Computed values

amorphous Al2O3 with 7.2 OH per nm², WCl5 adsorbed on a full inhibitor layer of acetylacetone (enol) (bound by Hacac + OH* → C5H7O2* + H2O; 3.6 per nm²), less one molecule per cell,, 1.11 nm² cell, gas at 10 Pa by transition-state theory on HSE06-D3(BJ)//r2SCAN+rVV10 (remark: not checked against measurements; one patch of a glass that a learned potential made; the slab has a lower form; with estimated vibrations) -> log10 of the fractional coverage of physisorbed or chemisorbed intact molecules in equilibrium with the gas at 400 °C, not counting reactions -4.0
TiN(111) + 1 ML O (next-layer N sites) + 1/3 ML H (on O), tricarbonyl(trimethylenemethane)ruthenium adsorbed on a full inhibitor layer of 3-hexyne (bound by hexyne + H* → C6H11*; 3.1 per nm²), less one molecule per cell,, surface cell area 1.62 nm², p = 10 Pa by transition-state theory on rev-vdW-DF2//r2SCAN+rVV10 (remark: not checked against measurements; with estimated vibrations) -> log10 of the fractional coverage of physisorbed or chemisorbed intact molecules in equilibrium with the gas at 250 °C, not counting reactions -10.6
bare W(110) surface, H2 adsorbed on a full inhibitor layer of trimethylamine (bound by NMe3 → C3H8N* + ½ H2; 3.4 per nm²), surface cell area 1.48 nm² by r2SCAN+rVV10 -> Δμ_z of the cell on adsorption, with z along the outward normal and positive meaning positive end outward 0.02 e Å, change in work function upon adsorption -0.02 eV, zero-point energy correction to the adsorption energy 0.04 eV
bare Ru(10-10) surface, reaction MoO2Cl2 → MoO2Cl* + Cl* at a full inhibitor layer of aniline (bound by aniline → C6H6N* + ½ H2; 3.3 per nm²), surface cell area 0.92 nm² by r2SCAN+rVV10 (remark: not checked against measurements; an unconfirmed saddle; r2SCAN+rVV10's magnetism here may be an artefact; the inhibitors move aside, over an unknown barrier) -> E_TS relative to the separated reactants -0.24 eV, activation barrier from the adsorbed state 0.88 eV
bare Co(0001), reaction MoCl5 → MoCl5* (between the inhibitors) at a full inhibitor layer of ethanol (bound by EtOH → C2H5O* + ½ H2; 5.4 per nm²), 1.47 nm² cell, gas at 10 Pa by transition-state theory on rev-vdW-DF2//r2SCAN+rVV10 (remark: not checked against measurements; from a constrained structure, not a true saddle; the adsorbed precursor is ionized, so this holds only at about one per cell; the inhibitors move aside, over an unknown barrier; the product can fall back, so it assumes a further step that takes 1 s; the top may be a constrained point on the way into the layer; with estimated vibrations) -> log10(net TOF / s⁻¹) at 250 °C, without competing reactions -4.2, log10(net TOF / s⁻¹) at 400 °C, without competing reactions -6.1, log10(net TOF / s⁻¹) at 550 °C, without competing reactions -7.5
bare TaN(100), cubic phase, distorted, reaction Hf(NMe2)4 → C8H23HfN4* + H* (by C-H scission, on the surface's metal atoms; Hf(NMe2)4 = tetrakis(dimethylamido)hafnium), surface cell area 1.54 nm² by RPBE//r2SCAN+rVV10 (remark: r2SCAN+rVV10 missed its lab check on barriers; a structure isn't fully relaxed; includes a rearrangement of the surface; its electronic state is in doubt; the ideal slab's distortion is peculiar to this cell) -> activation barrier from the adsorbed state 1.11 eV
bare Mo(110) surface, reaction MoO2Cl2 → MoO2Cl* + Cl* at a full inhibitor layer of octylphosphonic acid (bound by OctPO3H2 → PC8H18O3* + ½ H2; 5.9 per nm²), surface cell area 1.54 nm², p = 10 Pa by transition-state theory on rev-vdW-DF2//r2SCAN+rVV10 (remark: not checked against measurements; from a constrained structure, not a true saddle; its electronic state is in doubt; the final products' energy is unknown; the inhibitors move aside, over an unknown barrier; the top may be a constrained point on the way into the layer; with estimated vibrations) -> log10(net TOF / s⁻¹) at 250 °C, without competing reactions -62.7, log10(net TOF / s⁻¹) at 400 °C, without competing reactions -48.9, log10(net TOF / s⁻¹) at 550 °C, without competing reactions -40.1
hydroxylated monoclinic ZrO2(-111), with 4.5 bridging OH per nm², reaction Ru(acac)3 → RuC15H21O6* (in which its C bonds to the surface's O; Ru(acac)3 = tris(acetylacetonato)ruthenium), 1.33 nm² cell by optB88-vdW//r2SCAN+rVV10 (remark: r2SCAN+rVV10 missed its lab check on barriers; a lower, reacted state exists; crowded by its periodic images) -> activation barrier from the adsorbed state 0.58 eV
H-passivated Ge(100)-2×1 surface (one H per dimer atom) relative to amorphous SiO2 with 4.1 OH groups per nm², initial uptake of Si2H6 with no inhibitor, gas-phase precursor at a pressure of 10 Pa by transition-state theory on optB88-vdW//r2SCAN+rVV10 (no better than guessing on published processes) (remark: r2SCAN+rVV10 missed its lab check on sticking probabilities; first steps on ideal surfaces, not a film's selectivity; one patch of a glass that a learned potential made; the slab has a lower form; this approach missed its lab check on selectivity) -> log10 of the uptake rate on hydrogen-terminated germanium relative to SiO2 at 400 °C -0.3, log10 of the uptake rate on hydrogen-terminated germanium relative to SiO2 at 500 °C 0.1, log10 of the uptake rate on hydrogen-terminated germanium relative to SiO2 at 600 °C 0.3
amorphous HfO2 slab terminated by 6.7 F per nm², reaction Mo(CO)6 → Mo(CO)5* + CO, surface cell area 1.19 nm², p = 10 Pa by transition-state theory on ωB97M-V//r2SCAN+rVV10 (remark: r2SCAN+rVV10 missed its lab check on sticking probabilities; one patch of a glass that a learned potential made; the slab has a lower form) -> base-10 logarithm of the reverse rate coefficient in s⁻¹ at 250 °C 8.1, log10 of the reaction probability at 250 °C -10.7
Cl-capped silicon (100)-(2×1) surface, one Cl on each atom of the dimers, reaction RuCp2 → Ru(C5H5)* + C5H5* (opening one of the surface's Si-Si bonds; RuCp2 = bis(cyclopentadienyl)ruthenium), surface cell area 1.18 nm² by rev-vdW-DF2//r2SCAN+rVV10 (remark: not checked against measurements) -> ΔE, separated reactants → adsorbed products 2.82 eV
amorphous MoO3 with 4.1 OH per nm² (a model of molybdenum's native oxide), carrying the product of O-H* + Ru(EtCp)2 → O-Ru(EtCp)* + EtCpH, reaction Ru(EtCp)* + H2 → RuH* + EtCpH, surface cell area 1.46 nm² by optB88-vdW//r2SCAN+rVV10 (remark: not checked against measurements; from a constrained structure, not a true saddle; one patch of a glass that a learned potential made) -> E_TS relative to the separated reactants -0.03 eV
amorphous Si3N4 film surface with NH2 and NH site densities of 4.3 and 4.3 nm⁻², respectively, triisobutylaluminium adsorbed, surface cell area 2.33 nm² by r2SCAN+rVV10 (remark: one patch of a glass that a learned potential made; the slab has a lower form) -> Δμ_z of the cell on adsorption, with z along the outward normal and positive meaning positive end outward -0.79 e Å, zero-point energy correction to the adsorption energy 0.05 eV, harmonic ΔS of adsorption at 250 °C and 1 bar -229 J/(mol K)
wurtzite CoO(0001) with 5.7 bridging OH per nm² (a model of cobalt's native oxide), reaction C2H5O* → C2H4O + H* at a full inhibitor layer of ethanol (bound by EtOH + OH* → C2H5O* + H2O; 5.7 per nm²), 1.40 nm² cell by r2SCAN+rVV10 (remark: this method missed its lab check on layers' densities and losses) -> heat of reaction at the DFT energy level (ΔE), to adsorbed products 1.30 eV, E_rxn, separated final state 2.27 eV, gaseous product desorption energy 0.97 eV
amorphous SiO2 surface with an OH density of 4.1 nm⁻², reaction O-H* + Ru(EtCp)2 → O-Ru(EtCp)* + EtCpH (Ru(EtCp)2 = bis(ethylcyclopentadienyl)ruthenium) at a full inhibitor layer of phenylphosphonic acid (bound by PhPO3H2 + OH* → PC6H6O3* + H2O; 3.4 per nm²), surface cell area 1.45 nm² by rev-vdW-DF2//r2SCAN+rVV10 (remark: not checked against measurements; a structure isn't fully relaxed; from a constrained structure, not a true saddle; one patch of a glass that a learned potential made; the slab has a lower form) -> E_TS relative to the separated reactants 9.72 eV, activation barrier from the adsorbed state 10.34 eV
bare Cu(111) surface, reaction Hf(MeCp)2Me2 → C14H19Hf* + H* (by C-H scission; Hf(MeCp)2Me2 = dimethylbis(methylcyclopentadienyl)hafnium) at a full inhibitor layer of butanethiol (bound by BuSH → C4H9S* + ½ H2; 6.1 per nm²), surface cell area 1.48 nm², p = 10 Pa by transition-state theory on r2SCAN+rVV10 (remark: not checked against measurements; a surface atom is drawn up, over an unknown barrier; from a constrained structure, not a true saddle; the final products' energy is unknown; with estimated vibrations) -> log10(net TOF / s⁻¹) at 150 °C, without competing reactions -43.5, log10(net TOF / s⁻¹) at 250 °C, without competing reactions -35.3, log10(net TOF / s⁻¹) at 350 °C, without competing reactions -29.7
amorphous Ta2O5 (4.7 OH nm⁻²) after the ligand exchange O-H* + RuCp2 → O-Ru(C5H5)* + CpH, H2 adsorbed, surface cell area 1.27 nm² by r2SCAN+rVV10 (remark: a bond of the adsorbed molecule is much longer than in the gas; one patch of a glass that a learned potential made; the reference surface relaxed to a lower form; the slab has a lower form) -> shortest H–Ru distance between the molecule and the surface (H in the molecule, Ru in the surface) 1.70 Å, (d_ads − d_gas)/d_gas for the molecule's most stretched H-H bond 21 %, net Bader charge on the adsorbed molecule -0.08 e
amorphous WO3 with 4.1 OH/nm² (model of the native oxide on W), tricarbonyl(1,3-cyclohexadiene)ruthenium adsorbed, surface cell area 1.46 nm², p = 10 Pa by transition-state theory on r2SCAN+rVV10 (remark: not checked against measurements; one patch of a glass that a learned potential made) -> log10 of the fractional coverage of physisorbed or chemisorbed intact molecules in equilibrium with the gas at 250 °C, not counting reactions -7.1
bare Rh(111) surface, reaction Ru(tmm)(CO)3 → C7H5O3Ru* + H* (by C-H scission; Ru(tmm)(CO)3 = tricarbonyl(trimethylenemethane)ruthenium) at a full inhibitor layer of (dimethylamino)trimethylsilane (bound by SiMe3(NMe2) → SiC5H14N* + ½ H2; 2.0 per nm²), surface cell area 0.99 nm², p = 10 Pa by transition-state theory on r2SCAN+rVV10 (remark: not checked against measurements; assumes that the H is carried off; r2SCAN+rVV10's magnetism here may be an artefact; with estimated vibrations) -> log10(net TOF / s⁻¹) at 150 °C, without competing reactions -5.1, log10(net TOF / s⁻¹) at 250 °C, without competing reactions -4.6, log10(net TOF / s⁻¹) at 350 °C, without competing reactions -4.2
clean TiSi2(001) with the C54 structure, tetrakis(dimethylamido)hafnium adsorbed on a full inhibitor layer of (dimethylamino)trimethylsilane (bound by SiMe3(NMe2) → SiC3H9* + C2H6N*; 1.3 per nm²), less one molecule per cell,, surface cell area 1.57 nm² by transition-state theory on r2SCAN+rVV10 (remark: not checked against measurements; the slab has a lower form; with estimated vibrations) -> molecular desorption activation energy from the local Arrhenius slope at 250 °C 3.19 eV, base-10 logarithm of the rate constant for desorption of the intact molecule in s⁻¹ at 150 °C -14.0, base-10 logarithm of the rate constant for desorption of the intact molecule in s⁻¹ at 250 °C -6.7, base-10 logarithm of the rate constant for desorption of the intact molecule in s⁻¹ at 350 °C -1.8